First-principles data

When Ge3Se2Te (P3m1) is calculated with rev-vdW-DF2, the effective mass of electrons is 0.37 m_0. When V3NbCo2 (P4/mmm) is calculated with SevenNet-l3i5 (machine-learned potential), the formation enthalpy is -0.03 eV atom⁻¹. We ran HSE06 hybrid DFT on MgZn3Hg2Te6 (C2) (-0.8% biaxial strain in the (001) plane) and found that its maximum distance from Hg to its first-shell neighbors is 2.828 Å and its (001) out-of-plane strain is 0.960 %. We ran r²SCAN+D3(BJ) on ordered TiS$_{0.8}$Se$_{1.2}$ (Cm, no. 8) (ordered, space group Cm, 50% unlike pairs) and found that its mass density is 4.486 g/cm3, its average nearest-neighbor distance is 2.459 Å, its lattice parameter a is 13.28 Å, its cell length b is 3.479 Å, its unit cell dimension c is 13.48 Å and its cell angle beta (conventional cell) is 90.48 deg. We ran WC on D023 Pd$_3$In (remark: doubtful: the average over energy may be far from the value at the Fermi level itself, and can even change the other way) and found that its DOS near E$_F$ (about ±0.2 eV) is 0.439 states/eV per atom. When GaS (gallium(II) sulfide) (R-3m, no. 166) (uniaxial [11-20] strain of +2.4%) is calculated with PET-OMAD-S+D3(BJ) (machine-learned potential), the E$_{strained}$ − E$_{unstrained}$ is 3.530 meV/atom and the applied uniaxial stress (σ > 0 for tension) is 2.233 GPa. We ran EV93 on Sb2Se2Te (R3m) and found that its theoretical band gap is 0.55 eV. When Sc$_2$Si$_4$O$_{11}$ (P-1, no. 2) (uniaxial [100] strain of +1.6%) is calculated with DSH, the theoretical direct gap E$_g$,dir is 8.443 eV. When SrCaY4O8 (F-43m, No. 216) (ε_biax = -2.4% in the (001) plane) is calculated with HSE06 hybrid DFT, the theoretical direct gap E$_g$,dir is 5.790 eV. We ran PET-OMat-S (machine-learned potential) on ordered HgS$_{0.5}$Te$_{0.5}$ (R3m, no. 160) and found that its volume is 31.8 Å3/atom. When CuZn$_2$P$_2$O$_8$ (P-1, no. 2) is calculated with r2SCAN meta-GGA (remark: doubtful), the effective mass of electrons is 4.97 m_0. When Sb2TeSeS (C2/m, monoclinic) is calculated with rev-vdW-DF2, the volume is 28.0 Å3/atom.